{"formula": "orthorhombic IrSi", "sg": "No. 62", "case": "chemical (antisite) disorder, chemical long-range order 0.90 on a scale from 0 for random to 1 for ordered", "xc": "GGA-PBEsol", "remark": "a cell changed shape, which a film might not allow", "typical distance from Ir to the nearest Ir [Å]": 2.78, "typical distance from Ir to the nearest Si [Å]": 2.38, "typical distance from Si to the nearest Si [Å]": 2.70}